Formula	System	Method	Remark	Isotropic ⁵⁵Mn hyperfine coupling a [MHz]	Axial ⁵⁵Mn hyperfine coupling b (A∥ = a + 2b) [MHz]
hexagonal gallium nitride	B$_{Ga}$-Mn$_{Ga}$ pair, charge +2, spin 1, about Cs symmetry, nucleus: Mn with 4 N at 1.69 to 1.85 Å, part of the defect and with the most spin	PBEsol on HSE06 geometries	transition-metal guests' couplings missed their lab check; the orbital term is left out, and may be large	-82.5	-27.6
rutile germanium dioxide	point defect Mn$_{Ge}$, charge -1, spin 2, about D2h symmetry, nucleus: Mn with 6 O at 1.92 to 2.04 Å, part of the defect and with the most spin	DD-PBE0 on HSE06 geometries	transition-metal guests' couplings missed their lab check; the orbital term is left out, and may be large	-135	34.4